Computed values

DFT (LDA) run on rhombohedral niobium disulphide (#166) finished: density of electronic states g(E) within roughly 0.2 eV on either side of the Fermi level = 0.628 states/eV per atom, average Fermi velocity = 4.246 10⁵ m/s
optB88-vdW run on tetragonal Nb3Pd2(101) surface (#139), 11.0 Å thick film finished: density of electronic states g(E) within roughly 0.2 eV on either side of the Fermi level = 0.978 states/eV per atom
DFT-HSE06 run on Heusler YAu2In(110) surface (#225), 9.7 Å thick film finished: density of electronic states g(E) within roughly 0.2 eV on either side of the Fermi level = 0.442 states/eV per atom
SG4 run on CaInF6, (001) film, about 13 Å thick, with Cl for the outermost F finished: density of electronic states g(E) within roughly 0.2 eV on either side of the Fermi level = 1.967 states/eV per atom
DFT-PBEsol run on orthorhombic Ti5C4O (#71) finished: density of electronic states g(E) within roughly 0.2 eV on either side of the Fermi level = 0.265 states/eV per atom
DFT-PBEsol run on Th2Ge, film with its surfaces parallel to the (101) planes, ~12 Å thick, outermost Ge replaced by Sn finished: density of electronic states g(E) within roughly 0.2 eV on either side of the Fermi level = 1.125 states/eV per atom
DFT-r2SCAN run on FeTi2Si2 (C2/m), (010) surface, 5.6 Å film finished: density of electronic states g(E) within roughly 0.2 eV on either side of the Fermi level = 0.684 states/eV per atom, spin polarisation in the vicinity of the Fermi level = -6.86 %, max. atomic spin moment ms = 2.556 Bohr magnetons
DFT-r2SCAN run on tetragonal MgNiN (#123) finished: density of electronic states g(E) within roughly 0.2 eV on either side of the Fermi level = 0.415 states/eV per atom, average Fermi velocity = 4.210 10⁵ m/s, spin polarisation in the vicinity of the Fermi level = -20.95 %, G_VRH = 74.08 GPa, Young's modulus (Voigt–Reuss–Hill average) = 188.3 GPa, elastic stiffness c11 = 194.1 GPa
DFT-PBEsol run on trigonal Co3CuAl2(11-20) surface (#156), 5.2 Å thick film finished: density of electronic states g(E) within roughly 0.2 eV on either side of the Fermi level = 0.969 states/eV per atom, spin polarisation in the vicinity of the Fermi level = -54.64 %, max. atomic spin moment ms = 1.489 Bohr magnetons
SOGGA run on tetragonal Sc4HfNi5(101) surface (#123), 9.2 Å thick film finished: density of electronic states g(E) within roughly 0.2 eV on either side of the Fermi level = 0.743 states/eV per atom
DFT-PBEsol run on tetragonal Ta3W2Mo (#123) finished: density of electronic states g(E) within roughly 0.2 eV on either side of the Fermi level = 0.709 states/eV per atom, G_VRH = 80.74 GPa, Young's modulus (Voigt–Reuss–Hill average) = 219.4 GPa, elastic stiffness c11 = 388.3 GPa, elastic stiffness c12 = 196.8 GPa, elastic stiffness c13 = 193.0 GPa
DFT-PBEsol run on cubic TaW(311) surface (#227), 7.7 Å thick film finished: density of electronic states g(E) within roughly 0.2 eV on either side of the Fermi level = 1.006 states/eV per atom
AM05 run on tetragonal Ti4CrGa3 (#139) finished: density of electronic states g(E) within roughly 0.2 eV on either side of the Fermi level = 0.765 states/eV per atom
DFT-HSE06 run on monoclinic La4Pd2Ag5(100) surface (#10), 14.8 Å thick film finished: density of electronic states g(E) within roughly 0.2 eV on either side of the Fermi level = 0.647 states/eV per atom
BLYP run on La4YCu5 (P4/mmm) finished: density of electronic states g(E) within roughly 0.2 eV on either side of the Fermi level = 0.980 states/eV per atom
DFT-PBEsol run on Sr2Ni2As2N (C2/m) finished: density of electronic states g(E) within roughly 0.2 eV on either side of the Fermi level = 0.594 states/eV per atom, G_VRH = 34.46 GPa, Young's modulus (Voigt–Reuss–Hill average) = 88.48 GPa, Poisson's ratio from the Hill-averaged bulk and shear moduli = 0.284, vL (polycrystal) = 4.387 km/s, polycrystalline shear wave velocity = 2.409 km/s
DFT (LDA) run on monoclinic Hf2Se3(010) surface (#15), 16.7 Å thick film finished: density of electronic states g(E) within roughly 0.2 eV on either side of the Fermi level = 0.515 states/eV per atom
TM run on orthorhombic WRh3(001) surface (#59), 14.2 Å thick film finished: density of electronic states g(E) within roughly 0.2 eV on either side of the Fermi level = 1.008 states/eV per atom
HISS run on YNi2Zn4, film with its surfaces parallel to the (100) planes, ~10 Å thick, indexed on the ordered crystal's axes, outermost Zn replaced by Hg (remark: doubtful) finished: density of electronic states g(E) within roughly 0.2 eV on either side of the Fermi level = 0.408 states/eV per atom
DFT-HSE06 run on hexagonal Hf6ZrTi2 (#191) finished: density of electronic states g(E) within roughly 0.2 eV on either side of the Fermi level = 0.554 states/eV per atom
WC run on Mg3PdAl3Ge2 (P-62m), (10-10) surface, 5.8 Å film finished: density of electronic states g(E) within roughly 0.2 eV on either side of the Fermi level = 0.384 states/eV per atom
optB86b-vdW run on Fr2WBr6, film with its surfaces parallel to the (111) planes, thickness ≈ 12 Å, indices referred to the ordered cell finished: density of electronic states g(E) within roughly 0.2 eV on either side of the Fermi level = 1.394 states/eV per atom
PBEsol+D3(BJ) run on monoclinic LaGa3(100) surface (#12), 10.9 Å thick film finished: density of electronic states g(E) within roughly 0.2 eV on either side of the Fermi level = 0.385 states/eV per atom
DFT-HSE06 run on orthorhombic Pt3Sb2(110) surface (#72), 16.7 Å thick film finished: density of electronic states g(E) within roughly 0.2 eV on either side of the Fermi level = 0.305 states/eV per atom
DFT (LDA) run on cubic HfPdZn2(110) surface (#216), 8.9 Å thick film finished: density of electronic states g(E) within roughly 0.2 eV on either side of the Fermi level = 0.676 states/eV per atom
DFT (LDA) run on Ca4SnP (P4/mmm), (101) surface, 12.3 Å film finished: density of electronic states g(E) within roughly 0.2 eV on either side of the Fermi level = 0.528 states/eV per atom
DFT (LDA) run on Sc3Pd2 (P4/mmm), (110) surface, 9.2 Å film finished: density of electronic states g(E) within roughly 0.2 eV on either side of the Fermi level = 0.991 states/eV per atom
DFT-r2SCAN run on Ni2CuSn4 (R-3m), (10-11) surface, 10.7 Å film finished: density of electronic states g(E) within roughly 0.2 eV on either side of the Fermi level = 0.377 states/eV per atom
DFT-HSE06 run on hexagonal HfIrGe(11-20) surface (#186), 10.6 Å thick film (remark: doubtful: the cells may differ in a second way, such as a distortion that only some of them made, so their differences needn't come from the stated change) finished: density of electronic states g(E) within roughly 0.2 eV on either side of the Fermi level = 0.207 states/eV per atom
BEEF-vdW run on orthorhombic Ti2NbSi6(001) surface (#21), 13.1 Å thick film finished: density of electronic states g(E) within roughly 0.2 eV on either side of the Fermi level = 0.580 states/eV per atom
DFT-r2SCAN run on tetragonal PdNiSn4(101) surface (#123), 14.6 Å thick film finished: density of electronic states g(E) within roughly 0.2 eV on either side of the Fermi level = 0.420 states/eV per atom
HISS run on orthorhombic Co2Ni2GeSi3(110) surface (#42), 4.4 Å thick film finished: density of electronic states g(E) within roughly 0.2 eV on either side of the Fermi level = 0.185 states/eV per atom, max. atomic spin moment ms = 1.694 Bohr magnetons